compound	symmetry	functional	remark	E_mix (ref. CaZrBi₂ and CaHfBi₂, both R3̄m) [meV/atom]
Ca₃Hf₂ZrBi₆	C2/m, no. 12	r2SCAN+SOC	doubtful: it includes the strain energy of another functional's geometry	-0.184